First-principles data

RbTlPbF4 [I4mm, #107] | DFT-r2SCAN | electron density-of-states effective mass: 2.5 m_0 | N_c at 300 K: 9.7e+19 cm^-3 | CB1–CB2 separation: 0.41 eV | effective mass (holes): 2.8 m_0 | m_dh*: 6.8 m_0 | valence-band effective DOS at 300 K: 4.5e+20 cm^-3
Ba2ScGaO5 [Imma, #74] | DFT-r2SCAN | electron density-of-states effective mass: 0.62 m_0 | N_c at 300 K: 1.2e+19 cm^-3 | CB1–CB2 separation: 0.76 eV | effective mass (holes): 1.2 m_0 | m_dh*: 2.9 m_0 | valence-band effective DOS at 300 K: 1.2e+20 cm^-3
CsKRhCl6 [P312] | r2SCAN+rVV10 | electron density-of-states effective mass: 9.6 m_0 | N_c at 300 K: 7.5e+20 cm^-3 | E(next same-spin CB) − E(lowest CB): 1.84 eV | effective mass (holes): 25 m_0 | m_dh*: 14 m_0 | valence-band effective DOS at 300 K: 1.3e+21 cm^-3
Sr2MnN3 [Cmce] | DFT-r2SCAN | electron density-of-states effective mass: 1.6 m_0 | N_c at 300 K: 5.2e+19 cm^-3 | E(next same-spin CB) − E(lowest CB): 0.02 eV | effective mass (holes): 2.0 m_0 | m_dh*: 3.6 m_0 | valence-band effective DOS at 300 K: 1.7e+20 cm^-3
LaUO2Cl2 [P4mm, #99] | r2SCAN+U | electron density-of-states effective mass: 1.4 m_0 | N_c at 300 K: 4.2e+19 cm^-3 | E(next same-spin CB) − E(lowest CB): 0.68 eV | effective mass (holes): 13 m_0 | m_dh*: 12 m_0 | valence-band effective DOS at 300 K: 1.1e+21 cm^-3
Cs3AsSe4 [Pnma, #62] | r2SCAN+rVV10 | electron density-of-states effective mass: 1.2 m_0 | N_c at 300 K: 3.3e+19 cm^-3 | CB1–CB2 separation: 0.00 eV | effective mass (holes): 6.9 m_0 | m_dh*: 6.4 m_0 | valence-band effective DOS at 300 K: 4.1e+20 cm^-3
Ba5Sb4 [Cmce, #64] | r2SCAN+rVV10 | electron density-of-states effective mass: 6.0 m_0 | N_c at 300 K: 3.7e+20 cm^-3 | CB1–CB2 separation: 0.00 eV | effective mass (holes): 0.67 m_0 | m_dh*: 0.81 m_0 | valence-band effective DOS at 300 K: 1.8e+19 cm^-3
Rb2C2 [Pnma] | DFT-r2SCAN | electron density-of-states effective mass: 5.4 m_0 | N_c at 300 K: 3.2e+20 cm^-3 | CB1–CB2 separation: 0.00 eV | effective mass (holes): 3.3 m_0 | m_dh*: 6.0 m_0 | valence-band effective DOS at 300 K: 3.7e+20 cm^-3